Computed values

Task: estimate the the study of adsorption in HSE06+D4 (starting from r2SCAN's structures) result for a (10-14) slab of PrTiN2 (space group R-3m).
Answer: E_ads(H) from HSE06+D4 -0.60 eV, E_ads(N) from HSE06+D4 0.45 eV and HSE06-D4 adsorption energy of H relative to that of N -1.05 eV

Q: What does HSE06 give for Li6V2O7 (space group P-1)?
A: The theoretical direct gap Eg^dir is 3.02 eV.